Formula	Space group	System	Functional	HSE06 diffusion barrier for interstitial copper along the most favourable path [eV]
Cr2TeO6	#136	ion: Cu, by: interstitial, directions: 1	HSE06 (on a learned potential's structures, which DFT didn't relax again where its forces were small, with any size correction from that potential's own relaxations, and in HSE06's lattice)	1.20
Nb2SnO6	#15	-	a search for hops corrected in HSE06 (with a learned potential, which alone relaxed some or all structures)	0.34